DFT results

| Compound | Symmetry | System | Method | Aluminum-27 nuclear quadrupole coupling eQV_zz/h [MHz] | N↑ − N↓ in the atom's Voronoi cell [electrons] |
|---|---|---|---|---|---|
| wurtzite aluminum nitride | P6₃mc | manganese substitutional on aluminum (Mn_Al), charge -1, spin 5/2, about C3v symmetry, nucleus: Al with 4 N at 1.89 Å, 4.99 Å from the atom with the most spin | DD-PBE0 on HSE06 geometries | 0.63 | 0.003 |